First-principles data

| crystal | space group | method | result |
|---|---|---|---|
| ClF2H3K6 | C2/m, no. 12 | r²SCAN | shortest K–H bond length 2.69 Å; shortest K–F bond length 2.70 Å; shortest K–Cl bond length 2.98 Å |
| LaY5Mg6 | Cmmm | r²SCAN | shortest Y–Mg bond length 3.26 Å; shortest La–Mg bond length 3.35 Å |
| Br2F2Fe | Cmmm, no. 65 | r2SCAN+U+rVV10 | shortest Fe–F bond length 1.94 Å; shortest Fe–Br bond length 2.55 Å |
| AgF6Na3 | P21/c, no. 14 | r²SCAN | shortest Ag–F bond length 2.06 Å; shortest Na–F bond length 2.20 Å |
| Cl6Na2TlU | R3, no. 146 | r2SCAN+U | shortest Na–Cl bond length 2.75 Å; shortest U–Cl bond length 2.78 Å; shortest Tl–Cl bond length 3.13 Å |
| Ge2LaMg4 | P42/mnm, no. 136 | r²SCAN | shortest Mg–Ge bond length 2.77 Å; shortest La–Ge bond length 3.26 Å |
| Al3BaIr | Pm-3m, no. 221 | r²SCAN | shortest Ir–Al bond length 2.42 Å; shortest Ba–Al bond length 3.42 Å |
| Br10ORb3Re2 | I4/mmm, no. 139 | r2SCAN+rVV10 | shortest Re–O bond length 1.84 Å; shortest Re–Br bond length 2.51 Å; shortest Rb–Br bond length 3.43 Å |
| Pb4La2O7 | P-1 | r2SCAN+rVV10 | shortest Pb–O bond length 2.18 Å; shortest La–O bond length 2.35 Å |
| BiO3Sr | R-3, no. 148 | r²SCAN | shortest Bi–O bond length 2.25 Å; shortest Sr–O bond length 2.48 Å |
| AgCl6K3Tl2 | C2/m, no. 12 | r2SCAN+rVV10 | shortest Ag–Cl bond length 2.81 Å; shortest K–Cl bond length 3.03 Å; shortest Tl–Cl bond length 3.14 Å |
| Ce4Ga2O4S5 | P1, no. 1 | r²SCAN | shortest Ga–S bond length 2.22 Å; shortest Ce–O bond length 2.30 Å |
| Sc3RuCu2 | P4/mmm | r²SCAN | shortest Sc–Ru bond length 2.75 Å; shortest Sc–Cu bond length 2.80 Å |
| ordered Sr0.75Ca0.25 | Imm2, no. 44 | r²SCAN | shortest Sr–Ca bond length 4.15 Å; smallest strontium–strontium separation d_min 4.19 Å |
| Rh4IrPt7 | P-3m1 | r²SCAN | shortest Rh–Pt bond length 2.72 Å; shortest Ir–Pt bond length 2.74 Å |
| CoCsF6Ru | P-1, no. 2 | r2SCAN+U | shortest Ru–F bond length 1.97 Å; shortest Co–F bond length 1.99 Å; shortest Cs–F bond length 3.14 Å |
| Cl6Tl3V | P21/c, no. 14 | r2SCAN+U+rVV10 | shortest V–Cl bond length 2.40 Å; shortest Tl–Cl bond length 3.07 Å |
| ordered Rb0.5Na0.5RuO4 | P2/c, no. 13 | r²SCAN | shortest Ru–O bond length 1.72 Å; shortest Na–O bond length 2.40 Å; shortest Rb–O bond length 2.83 Å |
| Ca3Pd2Al3 | Pnma | r²SCAN | shortest Pd–Al bond length 2.53 Å; shortest Ca–Al bond length 3.04 Å; shortest Ca–Pd bond length 3.07 Å |
| BiNaOSr2 | P4/mmm, no. 123 | r2SCAN+rVV10 | shortest Na–O bond length 2.41 Å; shortest Sr–O bond length 2.54 Å; shortest Sr–Bi bond length 3.50 Å |
| indium(III) fluoride (InF3) | Cmcm, no. 63 | r²SCAN | shortest In–F bond length 2.07 Å |
| ScPd3Zn2 | Cmmm | r²SCAN | shortest Pd–Zn bond length 2.66 Å; shortest Sc–Pd bond length 2.73 Å |
| Ag2Br5Cs2 | P4/mmm, no. 123 | r2SCAN+rVV10 | shortest Ag–Br bond length 2.67 Å; shortest Cs–Br bond length 3.60 Å |
| AlRuZr | Pnma, no. 62 | r²SCAN | shortest Ru–Al bond length 2.55 Å; shortest Zr–Ru bond length 2.69 Å |